First-principles data

crystal & symmetry & method & remark & energy relative to the R-3m structure [meV/atom] \\
\hline
NiCl$_2$ (nickel chloride) & P$\bar{3}$m1, no. 164 & DFT (r2SCAN) & doubtful: it includes the strain energy of another functional's geometry & 0.65 \\